When a C atom (bonded to 3 H and N; one of 6 alike) of intact adsorbed HfCp(NMe2)3 on uncovered (110) face of molybdenum (adsorbed at a surface density of 0.89 × 10¹⁴ per cm²) is calculated with r²SCAN on r²SCAN+rVV10 geometries (remark: partly dissociated, with a bond stretched by over 18%; the hole is probably overscreened in this small cell; a charge-transfer final state, so the main line may lie higher), the adsorbate's uptake of Bader electrons in response to core ionisation (overstates the charge transfer) is 0.72.